amorphous Al2O3 with 7.2 OH per nm², reaction Hacac → acac* + H* (by O-H scission; Hacac = acetylacetone (enol)), 1.11 nm² cell by HSE06-D3(BJ)//r2SCAN+rVV10 (remark: r2SCAN+rVV10 missed its lab check on barriers; a lower path may exist; one patch of a glass that a learned potential made; the slab has a lower form) → ΔE‡ (from the adsorbed state) 1.12 eV, transition-state energy relative to the separated reactants -0.27 eV
second intermediate in the aqueous cleavage of the Si-Si bond of SiH(OH)-SiH2 in the ring SiH(OH)(SiH2)3 (a cluster model of amorphous silicon) by OH⁻, 3 further explicit waters, etchant at 1 mol/L, associative path; at this point: with the bond broken and a new group on the center by B3LYP-D4/C-PCM → Si–Si(leaving group) distance 4.608 angstrom
gas-phase dissociative electron attachment e⁻ + TiCl2(NMe2)2 → TiCl(NMe2)2 + Cl⁻ by B2GP-PLYP-D3(BJ)//ωB97X-D3(BJ) (remark: not checked against measurements) → 0 K thermochemical limit for the reaction 1.25 eV
Si-N bond-breaking reaction in wet etching of silicon nitride by aqueous F⁻ (cluster model Si(NH$_2$)$_2$F-NHSiH$_3$), associative pathway, 4 additional explicit waters, etchant concentration 1 mol/L by LC-ωPBE-D3(BJ)/SMD//B3LYP-D4 (remark: this method missed its lab check; in ωB97M-V/SMD it lies below a neighboring minimum, so is no barrier from that side) → fourth transition-state free energy with respect to infinitely separated reactants (hydrogen transfer, 25 °C) 38.5 kJ/mol
clean (110) surface of tungsten, reaction HfCp2Cl2 → C10H9Cl2Hf* + H* (by C-H scission; HfCp2Cl2 = dichlorobis(cyclopentadienyl)hafnium) at a full inhibitor layer of (dimethylamino)trimethylsilane (bound by SiMe3(NMe2) → SiC5H14N* + ½ H2; 2.0 per nm²), 1.48 nm² supercell by optB88-vdW//r2SCAN+rVV10 (remark: not checked against measurements; the inhibitors move aside, over an unknown barrier) → adsorbed-product state energy with respect to the isolated reactants -0.90 eV
diamond cubic Si in Fd-3m, As on Si's site next to Pt on Si's site, charge 0, spin 1/2, about Cs symmetry, nucleus: Si with 4 Si at 2.35 to 2.36 Å, 3.85 Å from the atom with the most spin, mean of 2 alike by PBEsol on HSE06 geometries (remark: the isotropic part lacks core polarization) → ²⁹Si isotropic hyperfine coupling constant -25.2 MHz, b(²⁹Si) (A∥ = a + 2b) -2.75 MHz
gas-phase dissociative electron attachment e⁻ + CoCl2(PMe3) → CoCl2⁻ + PMe3 by ωB97M-V//ωB97X-D3(BJ) (remark: not checked against measurements) → 0 K thermochemical limit for the reaction -1.24 eV
4-atom W cluster on a free-standing MoS$_2$ monolayer with 1/16 of the top-layer S atoms removed, unreacted with the surface by DFT-PBEsol (remark: the same calculation in r2SCAN+rVV10 missed its lab check; rests on an intact structure that is metastable against reacting with the surface; the flat form isn't level) → energy of the heaped or upright form less the flat-lying form -0.60 eV
cation–anion codoped Pca2₁ Hf$_{0.5}$Zr$_{0.5}$O$_2$ (Gd on 3.12% of cation sites, F on 1.56% of anion sites), unstressed, one Zr$_{16}$Hf$_{15}$GdO$_{63}$F SQS, uniform polarization inversion, SA-type oxygen displacement across the cation planes, Pbcm structure on the path by DFT-PBEsol (remark: not checked against measurements) → energy barrier for polarization reversal 147.9 meV per formula unit, energy difference between the reversed and initial states at fixed dopant positions 0.5 meV per formula unit, half the switched polarization along c 66.0 μC/cm2
the aqueous cleavage of the Si-N bond of Si(OH)3-NH2 (a cluster model of silicon nitride) by water (helped by H2SO4), 3 further explicit waters, etchant at 1 mol/L, its parts already together, associative path by PBE0-D3(BJ)/SMD//B3LYP-D4 (remark: this method missed its lab check) → Gibbs free energy of the product complex relative to the separated reactants at 25 °C -82.6 kJ/mol
InGaZnO4 in P2/m, Os on Ga's site, Ga and Zn ordered in rows, charge +3, spin 1, about Cs symmetry, nucleus: O with 1 Os at 1.80 Å, 1 Ga at 2.10 Å and 1 Zn at 2.19 Å, 1.8 Å from the atom with the most spin, mean of 2 alike by DFT-HSE06 → ¹⁷O principal hyperfine coupling constant (smallest in magnitude) 5.57 MHz, ¹⁷O A-tensor eigenvalue of intermediate magnitude 7.40 MHz, ¹⁷O principal hyperfine coupling constant (largest in magnitude) -35.5 MHz, core-polarisation term of the isotropic ¹⁷O HFCC 9.99 MHz
pristine NiAl(110), surface Al atom (bonded to 6 Ni and 4 Al, and to Co of the adsorbate; level with the adsorbate-free surface's top heavy atom) beside intact adsorbed CoCp(CO)2, coverage 1.08 × 10¹⁴ cm⁻² by r2SCAN+rVV10 → distance from Al to its nearest bonded Ni neighbour 2.46 angstrom, longest Al–Ni bond 2.55 angstrom, shortest Al–Al bond length 2.86 angstrom, upper end of the Al–Al bond-length range 2.92 angstrom, substrate–adsorbate bond distance d(Al–Co) 2.48 angstrom
β-Si3N4 in P63/m, interstitial Fe, net spin 4 μB at charge +2 and 3 μB at charge +1 by r2SCAN + one-dimensional multiphonon theory with HSE06 coupling (remark: other routes probably dominate; such values missed their lab check badly, and real capture can be far faster) → direct NMP hole capture cross section, 300 K, charge state +1 4e-24 cm²
dehydrated surface of amorphous SiO$_2$ bearing strained, exposed Si centers and 1.4 free OH groups per square nanometer, reaction [C2H6N]* + MoO2Cl2 → Cl* + [C2H6N]MoO2Cl at a full inhibitor layer of (dimethylamino)trimethylsilane (bound by SiMe3(NMe2) → SiC3H9* + C2H6N*; 0.7 per nm²), 1.45 nm² supercell, gas pressure 10 Pa by transition-state theory on rev-vdW-DF2//r2SCAN+rVV10 (remark: not checked against measurements; one patch of a glass that a learned potential made; the slab has a lower form; with estimated vibrations) → log10 k$_{fwd}$ (k$_{fwd}$ in s⁻¹, adsorbed reactant) at 400 °C -3.0
Zn at the Σ3 symmetric tilt GB (coherent twin, plane (112), axis [1$\bar{1}$0]) in bcc Mo, substitutional at Mo site, 2.74 solute atoms/nm² by PBEsol + Landauer transport (remark: the same calculation in r2SCAN missed its lab check on pure metals' clean boundaries; may not be converged) → increase in resistance-area product over the clean boundary 0.154 fΩ m², specific resistance (resistance × area) 0.802 fΩ m², mean probability of electron backscattering at the interface 49.8 %, Landauer G/A 0.6212 ×10¹⁵ S/m²
elementary step RhCl(PF3)2* → Rh(PF3)2* + Cl* on the Si-terminated (011) surface of MnP-type RhSi (axes b < a < c) by RPBE//rev-vdW-DF2 (remark: the barrier may be too low, as DFT didn't follow the whole path; it probably has a faster way to split) → transition-state energy relative to the adsorbed reactant 0.62 eV, E$_{TS}$ − E(gas-phase reactant) -1.86 eV
dangling bond on a silicon atom with two Si and one O nearest neighbors, in the vicinity of the HfO$_2$/Si(001) interface, 0.6 Å deep in Si, interface 2, bottom Si(001)/HfO$_2$ interface by DFT-HSE06 (remark: one site in one model; this method failed its lab check; includes rebonding) → vertical trap level E$_T$ − E$_V$(Si) for charge +1 → 0 0.90 eV, reorganization energy in the final charge state, q = +1 → 0 0.58 eV, vertical trap level E$_T$ − E$_V$(Si) for charge 0 → +1 -0.25 eV, reorganization energy in the final charge state, q = 0 → +1 0.57 eV, 1D configuration coordinate offset ΔQ, charge states +1/0 7.4 amu^½ Å
aqueous-phase HF$_2$⁻-induced scission of the silicon–oxygen bond in SiF$_3$-OPO(OH)$_2$ (a cluster representing phosphorus-doped silica glass), 3 additional explicit waters, etchant concentration 1 mol/L, associative mechanism, alternative to the lowest-energy path located by ωB97M-V/SMD//B3LYP-D4 (remark: this method missed its lab check) → Gibbs energy of activation at 25 °C taken as the largest increase from the reactants or any preceding minimum 30.7 kJ/mol
B-Ta$_2$O$_5$ in C2/c, Sc on the Ta site, chemical potentials referenced to the elemental phases by DFT-HSE06 (remark: a hybrid suits this metal reservoir poorly; not checked against measurements) → energy of defect formation with the Fermi level at the gap centre 0.93 eV, equilibrium charge state for a mid-gap Fermi level -2 e, defect formation energy at the valence band maximum (q = 0) 3.35 eV, defect formation energy at the valence band maximum (q = -2) 5.69 eV
a-HfO$_2$ slab with 6.7 surface OH per nm², reaction Ru(C6H6)(chd) → Ru(C6H6)* + chd (Ru(C6H6)(chd) = (benzene)(1,3-cyclohexadiene)ruthenium), 1.19 nm² supercell by optB88-vdW//r2SCAN+rVV10 (remark: not checked against measurements; one patch of a glass that a learned potential made) → adsorbed-product state energy with respect to the isolated reactants 0.86 eV, ΔE$_{rxn}$ (separated reactants → separated products) 1.72 eV, energy of desorption of the volatile product 0.86 eV
pristine ruthenium (0001) substrate, C atom (bonded to 2 H and 2 C, and to Ru of the surface) of intact adsorbed 3-hexyne, coverage 0.99 × 10¹⁴ cm⁻² by r2SCAN ΔSCF on r2SCAN+rVV10 geometries (remark: not checked against measurements) → core-level C 1s binding-energy shift (relative to C bonded to 2 H and 2 C in gaseous hexyne, after adding the adsorbate-free surface's work function) -1.39 eV, initial-state part of the C 1s shift (relative to C bonded to 2 H and 2 C in gaseous hexyne, after adding the adsorbate-free surface's work function) 1.52 eV, final-state (screening) part of the C 1s shift (relative to C bonded to 2 H and 2 C in gaseous hexyne, after adding the adsorbate-free surface's work function) -2.91 eV
alpha-As$_2$Te$_3$, Si on the As site, 4i site, CN = 6 (Te), mean d = 2.87 Å by r2SCAN+rVV10 with HSE06 band edges (remark: this method missed its lab check) → upper limit of the stable charge-state range 1 e, lowest stable charge state -1 e
polar Pca2₁ phase of ZrO$_2$ with 6.25 cat.% Y and 6.25 cat.% Nb, (001) thin film under 0% biaxial strain, one quasirandom Zr$_{28}$Y$_2$Nb$_2$O$_{64}$ supercell by DFT-PBEsol (remark: not checked against measurements) → lattice constant a 5.262 angstrom, unit-cell dimension along the b axis 5.059 angstrom, c-axis lattice constant 5.079 angstrom
complexation reaction [Hf(OH)$_4$(H$_2$O)$_2$] + H$_3$PO$_4$ ⇌ [Hf(HPO$_4$)(OH)$_2$(H$_2$O)$_3$] + H$_2$O in aqueous medium, ligand, in any protonation state: phosphate by ωB97M-V/SMD//B3LYP-D4 with 12 explicit outer waters (remark: not checked against measurements, and ωB97M-V/SMD's mean absolute error on binding constants is 1.8 log units) → log10 equilibrium constant (25 °C) 9.5, Δ$_r$G⦵(25 °C) -54.1 kJ/mol
amorphous mixed oxide of indium, gallium and zinc in the atomic proportions 4:2:3, In atom (bonded to 5 O; to 6 O without the defect; 2.40 Å from the defect) at an O vacancy (charge 0; the missing O was bonded to 2 In and 2 Ga; nearest metals Ga at 1.5 Å, Ga at 1.9 Å, In at 2.4 Å, In at 2.5 Å and Zn at 3.5 Å) by LAK on r2SCAN geometries (remark: such values missed their lab check, which had only other elements; a learned potential made the glass; it may ionize in a larger cell) → ¹¹⁵In nuclear quadrupole coupling constant (C_Q) -143 MHz
TMA on the clean Cu$_2$O(111) surface, coverage 0.81 per nm², reacted: split into AlCH3 (on O), CH3 (on O) and CuCH3O (with CuO from the surface, unbound), 2 Al-C bonds opened by ωB97M-V//r2SCAN+rVV10 (remark: not checked against measurements; counts from the monomer, though the vapour can be largely dimers; other products may be lower) → adsorption energy of the reacted state relative to the gas-phase molecule (negative if exothermic) -3.54 eV
wurtzite GaN, Fe on the Ga site adjacent to a vacant N site, charge +3, spin 5/2, about C3v symmetry, nucleus: Ga with 4 N at 1.93 to 1.95 Å, 5.0 Å from the atom with the most spin, mean of 3 alike by DFT-HSE06 (remark: the isotropic part lacks core polarization) → ⁶⁹Ga principal hyperfine coupling constant (smallest in magnitude) 0.23 MHz, intermediate-magnitude principal value of the ⁶⁹Ga hyperfine tensor 0.30 MHz, ⁶⁹Ga principal hyperfine coupling constant (largest in magnitude) 0.70 MHz
the reaction SiIN(CH3)2* → SiN(CH3)2* + I* on Si-terminated ZrSi2(021) (axes c < a < b) by optB88-vdW//rev-vdW-DF2 (remark: the same calculation in rev-vdW-DF2 missed its lab check) → transition-state energy relative to the adsorbed reactant 0.19 eV
non-crystalline SiCN hydrogenated to 21 at.% H (cell formula Si$_{46}$N$_{32}$C$_{26}$H$_{28}$), one Ar atom, most favorable site in one cell, center to nearest glass atom 2.52 Å before insertion, shortest contact after insertion 2.58 Å for Ar–H, no thermal motion by r2SCAN+rVV10 (remark: the glass is a bond-switching model) → harmonic wavenumber ν̃ of the highest-frequency guest mode in a rigid glass matrix 110 1/cm, harmonic vibrational frequency of the guest's 2nd highest mode with the glass atoms frozen 80 1/cm, 3rd highest guest harmonic frequency in the frozen-host approximation 50 1/cm
BN in F-43m, Sb on B's site, neutral by HSE06 (partly with r2SCAN force constants) + T-matrix (remark: not checked against measurements; from a small supercell, whose images affect the defect strongly) → phonon-scattering resonance frequency f$_{res}$ 5.5 THz
amorphous mixed oxide of indium, gallium and zinc in the atomic proportions 10:1:1, nearest metal to an H on metal at an O vacancy holding one H (charge -1; with two electrons trapped on metals) by r2SCAN ΔSCF (remark: not checked against measurements; a learned potential made the glass; most sites may ionize in a larger cell; some sites include a lasting rearrangement of the glass; most sites are probably less stable than at charge +1) → 1σ scatter in ΔE$_B$(In 3d) over 7 sites where the atom is In 0.13 eV
Si-N bond-breaking reaction in wet etching of silicon nitride by aqueous F⁻ (cluster model SiF$_3$-NHSiH$_3$), 1 further explicit water, etchant at 1 mol/L, associative path by ωB97M-V/SMD//B3LYP-D4 (remark: this method missed its lab check; another path, with a much lower barrier, may be taken instead; with so few waters the separated reactants lie too high, so the etchant seems too reactive; ωB97M-V's Si-N barriers are far below those from measured etch rates) → gas-phase electronic contribution to ΔG‡ at 25 °C 93.1 kJ/mol, continuum solvation contribution to the Gibbs energy of activation at 25 °C -27.0 kJ/mol, ΔZPE‡ at 25 °C -4.6 kJ/mol, thermal enthalpy correction to ΔG‡ (excluding ZPE) at 25 °C -6.5 kJ/mol, −TΔS‡ at 25 °C 15.4 kJ/mol